First-principles data

rVV10 run on trigonal ordered SnS1.25Te0.75 (P3m1), neutral Vac(S) defect (site 3 of 5), 36-atom supercell finished: mean density of states in a window of roughly ±0.4 eV centred on E_F = 0.551 states/eV per atom